Ca2AsVO6 [I4/m] by DFT (PBE) => volume 11 Å³/atom
NiPtCo [Imm2, No. 44], -2% (001) biaxial strain by MACE-MPA-0 (machine-learned potential) => volume 12 Å³/atom